Computed values

an isolated pair of neutral Cr and Kr atoms, lowest electronic state found, relative to the separate atoms
functional: scalar-relativistic PBE0
remark: not checked against measurements
pair interaction energy at an interatomic distance of 0.25 Å: 9070.3 eV
pair interaction energy at an interatomic distance of 0.3 Å: 5958.5 eV
pair interaction energy at an interatomic distance of 0.35 Å: 4090.4 eV
pair interaction energy at an interatomic distance of 0.4 Å: 2786.1 eV
pair interaction energy at an interatomic distance of 0.45 Å: 1963.5 eV
pair interaction energy at an interatomic distance of 0.5 Å: 1432.7 eV

two-atom system of uncharged Zr and In in free space, lowest state found, referenced to the free atoms
functional: scalar-relativistic Hartree-Fock
remark: not checked against measurements
pair interaction energy at an interatomic distance of 2.2 Å: 2.173 eV
pair interaction energy at an interatomic distance of 2.4 Å: 0.471 eV
pair interaction energy at an interatomic distance of 2.6 Å: -0.271 eV

two-atom system of uncharged Mo and Tl in free space, lowest state found, referenced to the free atoms
functional: scalar-relativistic r2SCAN
remark: not checked against measurements; lacks spin-orbit coupling, which matters here
pair interaction energy at an interatomic distance of 1.1 Å: 183.6 eV
pair interaction energy at an interatomic distance of 1.2 Å: 121.7 eV
pair interaction energy at an interatomic distance of 1.3 Å: 82.23 eV
pair interaction energy at an interatomic distance of 1.4 Å: 56.01 eV
pair interaction energy at an interatomic distance of 1.5 Å: 37.70 eV
pair interaction energy at an interatomic distance of 1.6 Å: 25.21 eV

two-atom system of uncharged Lu and Bi in free space, lowest state found, referenced to the free atoms
functional: scalar-relativistic ωB97M-V
remark: not checked against measurements; lacks spin-orbit coupling, which matters here
pair interaction energy at an interatomic distance of 1.2 Å: 146.1 eV
pair interaction energy at an interatomic distance of 1.3 Å: 97.79 eV
pair interaction energy at an interatomic distance of 1.4 Å: 65.50 eV
pair interaction energy at an interatomic distance of 1.5 Å: 43.81 eV
pair interaction energy at an interatomic distance of 1.6 Å: 29.22 eV
pair interaction energy at an interatomic distance of 1.8 Å: 12.51 eV

two-atom system of uncharged F and I in free space, lowest state found, referenced to the free atoms
functional: scalar-relativistic MP2
remark: not checked against measurements
pair interaction energy at an interatomic distance of 1.1 Å: 43.15 eV
pair interaction energy at an interatomic distance of 1.2 Å: 23.87 eV
pair interaction energy at an interatomic distance of 1.3 Å: 12.22 eV
pair interaction energy at an interatomic distance of 1.4 Å: 5.244 eV
pair interaction energy at an interatomic distance of 1.5 Å: 1.137 eV
pair interaction energy at an interatomic distance of 1.6 Å: -1.208 eV

two-atom system of uncharged Rh and Cd in free space, lowest state found, referenced to the free atoms
functional: scalar-relativistic r2SCAN
remark: not checked against measurements
pair interaction energy at an interatomic distance of 0.35 Å: 8482.0 eV
pair interaction energy at an interatomic distance of 0.4 Å: 5819.8 eV
pair interaction energy at an interatomic distance of 0.45 Å: 4171.7 eV
pair interaction energy at an interatomic distance of 0.5 Å: 3090.5 eV
pair interaction energy at an interatomic distance of 0.6 Å: 1765.4 eV
pair interaction energy at an interatomic distance of 0.7 Å: 1011.1 eV

two-atom system of uncharged La and Lu in free space, lowest state found, referenced to the free atoms
functional: scalar-relativistic r2SCAN
remark: not checked against measurements
pair interaction energy at an interatomic distance of 0.9 Å: 460.9 eV
pair interaction energy at an interatomic distance of 1 Å: 291.2 eV

an isolated pair of neutral Se and Kr atoms, lowest electronic state found, relative to the separate atoms
functional: scalar-relativistic Hartree-Fock
remark: not checked against measurements
pair interaction energy at an interatomic distance of 0.7 Å: 621.6 eV
pair interaction energy at an interatomic distance of 0.8 Å: 375.5 eV
pair interaction energy at an interatomic distance of 0.9 Å: 241.3 eV
pair interaction energy at an interatomic distance of 1 Å: 161.0 eV
pair interaction energy at an interatomic distance of 1.1 Å: 109.2 eV
pair interaction energy at an interatomic distance of 1.2 Å: 74.25 eV

two-atom system of uncharged S and K in free space, lowest state found, referenced to the free atoms
functional: scalar-relativistic MP2
remark: not checked against measurements
pair interaction energy at an interatomic distance of 1 Å: 83.63 eV
pair interaction energy at an interatomic distance of 1.1 Å: 53.51 eV
pair interaction energy at an interatomic distance of 1.2 Å: 34.84 eV
pair interaction energy at an interatomic distance of 1.3 Å: 23.27 eV
pair interaction energy at an interatomic distance of 1.4 Å: 16.02 eV
pair interaction energy at an interatomic distance of 1.5 Å: 11.30 eV

two-atom system of uncharged Ge and Sr in free space, lowest state found, referenced to the free atoms
functional: scalar-relativistic MP2
remark: not checked against measurements
pair interaction energy at an interatomic distance of 1.5 Å: 20.70 eV
pair interaction energy at an interatomic distance of 1.6 Å: 14.17 eV
pair interaction energy at an interatomic distance of 1.8 Å: 6.716 eV
pair interaction energy at an interatomic distance of 2 Å: 3.237 eV
pair interaction energy at an interatomic distance of 2.2 Å: 1.526 eV
pair interaction energy at an interatomic distance of 2.4 Å: -0.041 eV

two-atom system of uncharged Kr and Rb in free space, lowest state found, referenced to the free atoms
functional: scalar-relativistic PBE0
remark: not checked against measurements
pair interaction energy at an interatomic distance of 0.3 Å: 8494.6 eV
pair interaction energy at an interatomic distance of 0.35 Å: 5748.7 eV
pair interaction energy at an interatomic distance of 0.4 Å: 3980.4 eV
pair interaction energy at an interatomic distance of 0.45 Å: 2866.3 eV
pair interaction energy at an interatomic distance of 0.5 Å: 2143.1 eV
pair interaction energy at an interatomic distance of 0.6 Å: 1163.9 eV

two-atom system of uncharged Ca and Tc in free space, lowest state found, referenced to the free atoms
functional: scalar-relativistic Hartree-Fock
remark: not checked against measurements
pair interaction energy at an interatomic distance of 0.6 Å: 876.5 eV
pair interaction energy at an interatomic distance of 0.7 Å: 527.7 eV
pair interaction energy at an interatomic distance of 0.8 Å: 314.4 eV
pair interaction energy at an interatomic distance of 0.9 Å: 191.4 eV
pair interaction energy at an interatomic distance of 1 Å: 121.2 eV
pair interaction energy at an interatomic distance of 1.1 Å: 79.71 eV

two-atom system of uncharged Mg and Ge in free space, lowest state found, referenced to the free atoms
functional: scalar-relativistic PBE0
remark: not checked against measurements
pair interaction energy at an interatomic distance of 1.8 Å: 2.775 eV
pair interaction energy at an interatomic distance of 2 Å: 0.529 eV
pair interaction energy at an interatomic distance of 2.2 Å: -0.551 eV
pair interaction energy at an interatomic distance of 2.4 Å: -0.982 eV

an isolated pair of neutral Zn and Ga atoms, lowest electronic state found, relative to the separate atoms
functional: scalar-relativistic LDA
remark: not checked against measurements
pair interaction energy at an interatomic distance of 2 Å: 0.219 eV
pair interaction energy at an interatomic distance of 2.2 Å: -0.488 eV
pair interaction energy at an interatomic distance of 2.4 Å: -0.715 eV

two-atom system of uncharged Kr and Ta in free space, lowest state found, referenced to the free atoms
functional: scalar-relativistic Hartree-Fock
remark: not checked against measurements
pair interaction energy at an interatomic distance of 0.35 Å: 8960.8 eV
pair interaction energy at an interatomic distance of 0.4 Å: 6125.0 eV
pair interaction energy at an interatomic distance of 0.45 Å: 4323.0 eV
pair interaction energy at an interatomic distance of 0.5 Å: 3104.4 eV
pair interaction energy at an interatomic distance of 0.6 Å: 1625.6 eV
pair interaction energy at an interatomic distance of 0.7 Å: 913.2 eV

two-atom system of uncharged B and Ca in free space, lowest state found, referenced to the free atoms
functional: scalar-relativistic r2SCAN
remark: not checked against measurements
pair interaction energy at an interatomic distance of 1.4 Å: 4.987 eV
pair interaction energy at an interatomic distance of 1.5 Å: 3.338 eV
pair interaction energy at an interatomic distance of 1.6 Å: 2.133 eV
pair interaction energy at an interatomic distance of 1.8 Å: 0.067 eV
pair interaction energy at an interatomic distance of 2 Å: -1.092 eV
pair interaction energy at an interatomic distance of 2.2 Å: -1.530 eV

two-atom system of uncharged Li and Sr in free space, lowest state found, referenced to the free atoms
functional: scalar-relativistic LDA
remark: not checked against measurements
pair interaction energy at an interatomic distance of 1.4 Å: 8.606 eV
pair interaction energy at an interatomic distance of 1.5 Å: 6.351 eV
pair interaction energy at an interatomic distance of 1.6 Å: 4.819 eV
pair interaction energy at an interatomic distance of 1.8 Å: 2.978 eV
pair interaction energy at an interatomic distance of 2 Å: 1.915 eV
pair interaction energy at an interatomic distance of 2.2 Å: 1.201 eV

an isolated pair of neutral Ge and Cd atoms, lowest electronic state found, relative to the separate atoms
functional: scalar-relativistic Hartree-Fock
remark: not checked against measurements; the basis may hold a barely bound electron too tightly
pair interaction energy at an interatomic distance of 0.35 Å: 6338.1 eV

two-atom system of uncharged P and Pt in free space, lowest state found, referenced to the free atoms
functional: scalar-relativistic LDA
remark: not checked against measurements
pair interaction energy at an interatomic distance of 0.6 Å: 907.8 eV
pair interaction energy at an interatomic distance of 0.7 Å: 536.0 eV
pair interaction energy at an interatomic distance of 0.8 Å: 326.3 eV
pair interaction energy at an interatomic distance of 0.9 Å: 199.3 eV

an isolated pair of neutral Br and Bi atoms, lowest electronic state found, relative to the separate atoms
functional: scalar-relativistic PBE0
remark: not checked against measurements; lacks spin-orbit coupling, which matters here
pair interaction energy at an interatomic distance of 1.1 Å: 170.5 eV
pair interaction energy at an interatomic distance of 1.2 Å: 112.8 eV
pair interaction energy at an interatomic distance of 1.3 Å: 75.53 eV
pair interaction energy at an interatomic distance of 1.4 Å: 50.60 eV
pair interaction energy at an interatomic distance of 1.5 Å: 33.57 eV
pair interaction energy at an interatomic distance of 1.6 Å: 21.80 eV

two-atom system of uncharged Kr and Tc in free space, lowest state found, referenced to the free atoms
functional: scalar-relativistic Hartree-Fock
remark: not checked against measurements
pair interaction energy at an interatomic distance of 1.3 Å: 59.19 eV
pair interaction energy at an interatomic distance of 1.4 Å: 40.70 eV
pair interaction energy at an interatomic distance of 1.5 Å: 28.45 eV
pair interaction energy at an interatomic distance of 1.6 Å: 20.20 eV
pair interaction energy at an interatomic distance of 1.8 Å: 10.37 eV
pair interaction energy at an interatomic distance of 2 Å: 5.468 eV

an isolated pair of neutral Cr atoms, lowest electronic state found, relative to the separate atoms
functional: scalar-relativistic Hartree-Fock
remark: not checked against measurements
pair interaction energy at an interatomic distance of 0.5 Å: 1055.4 eV
pair interaction energy at an interatomic distance of 0.6 Å: 533.4 eV
pair interaction energy at an interatomic distance of 0.7 Å: 281.4 eV
pair interaction energy at an interatomic distance of 0.8 Å: 157.7 eV
pair interaction energy at an interatomic distance of 0.9 Å: 93.57 eV
pair interaction energy at an interatomic distance of 1 Å: 57.99 eV

an isolated pair of neutral Te and Lu atoms, lowest electronic state found, relative to the separate atoms
functional: scalar-relativistic r2SCAN
remark: not checked against measurements
pair interaction energy at an interatomic distance of 1.5 Å: 36.51 eV
pair interaction energy at an interatomic distance of 1.6 Å: 24.39 eV
pair interaction energy at an interatomic distance of 1.8 Å: 9.166 eV
pair interaction energy at an interatomic distance of 2 Å: 1.514 eV
pair interaction energy at an interatomic distance of 2.2 Å: -2.176 eV
pair interaction energy at an interatomic distance of 2.4 Å: -3.711 eV

two-atom system of uncharged Ar and Sc in free space, lowest state found, referenced to the free atoms
functional: scalar-relativistic LDA
remark: not checked against measurements
pair interaction energy at an interatomic distance of 1.1 Å: 58.76 eV
pair interaction energy at an interatomic distance of 1.2 Å: 40.59 eV
pair interaction energy at an interatomic distance of 1.3 Å: 28.07 eV
pair interaction energy at an interatomic distance of 1.4 Å: 19.36 eV
pair interaction energy at an interatomic distance of 1.5 Å: 13.21 eV
pair interaction energy at an interatomic distance of 1.6 Å: 8.893 eV